Simulation summary

Compound & Symmetry & System & Theory & Result \\
\hline
Ca$_{5}$Pb$_{4}$Al & P4/mmm & under 2 GPa pressure & r²SCAN & theoretical density 6.361 g/cc; mean nearest-neighbour (NN) spacing 3.284 Å; smallest first-neighbour distance of aluminum 3.151 Å; maximum distance from Al to its first-shell neighbors 3.151 Å; volume change -4.636 % \\
mercury(II) cyanamide & R-3m & - & GLLB-SC & calculated minimum vertical band gap 1.933 eV \\